Simulation summary

RPBE//r²SCAN+rVV10 gives the reaction NH3(g) → N(surface) + 3/2 H2(g) on N-covered Ru(10-10) at a coverage of 2.2 N atoms/nm², starting from the clean surface (0.92 nm² supercell) (remark: r2SCAN+rVV10 missed its lab check; r2SCAN+rVV10's magnetism here may be an artefact) a mean reaction energy (from zero up to this coverage) of 0.49 eV.
rev-vdW-DF2//r²SCAN+rVV10 gives the reaction Cl(g) → Cl(surface) on Cl-covered Rh(111) at a coverage of 4.0 Cl atoms/nm², starting from the clean surface (0.75 nm² supercell) (remark: r2SCAN+rVV10 missed its lab check; r2SCAN+rVV10's magnetism here may be an artefact) a mean reaction energy (from zero up to this coverage) of -3.56 eV.
HSE06//r²SCAN+rVV10 gives the reaction NH3(g) → N(surface) + 3/2 H2(g) on Si(100) slab with N surface coverage of 13.5 atoms per square nanometre, built from the bare p(2×2) surface with buckled dimers (1.18 nm² supercell) (remark: r2SCAN+rVV10 missed its lab check on metals; a rebuilt layer, which a real surface needn't reach) a mean reaction energy (from zero up to this coverage) of -0.38 eV.
rev-vdW-DF2//r²SCAN+rVV10 predicts that the reaction HBr(g) → Br(surface) + 1/2 H2(g) on Br-covered Nb(110) at a coverage of 13.0 Br atoms/nm², starting from the clean surface (0.92 nm² supercell) (remark: r2SCAN+rVV10 missed its lab check; a rebuilt layer, which a real surface needn't reach) has a mean reaction energy (from zero up to this coverage) of -1.72 eV.
RPBE//r²SCAN+rVV10 gives the reaction 1/2 H2(g) → H(surface) on initially bare 4H-SiC(11-20), after adsorbing 1.9 H per nm² (1.07 nm² cell) (remark: r2SCAN+rVV10 missed its lab check on metals) a mean reaction energy (from zero up to this coverage) of -1.09 eV.
rev-vdW-DF2//r²SCAN+rVV10 gives the reaction 1/2 S2(g) → S(surface) on Ge(100) slab with S surface coverage of 9.4 atoms per square nanometre, built from the bare p(2×2) surface with buckled dimers (1.28 nm² supercell) (remark: r2SCAN+rVV10 missed its lab check on metals; a rebuilt layer, which a real surface needn't reach) a mean reaction energy (from zero up to this coverage) of -1.56 eV and a mean reaction energy (from 6.2 per nm² up to this coverage) of -1.25 eV.
r²SCAN+rVV10 predicts that the reaction S(g) → S(surface) on S adsorbed on clean ZrN(100), coverage 19.1 nm⁻² (0.84 nm² supercell) (remark: not checked against measurements; a rebuilt layer, which a real surface needn't reach; the slab may be too thin) has a mean reaction energy (from zero up to this coverage) of -3.93 eV.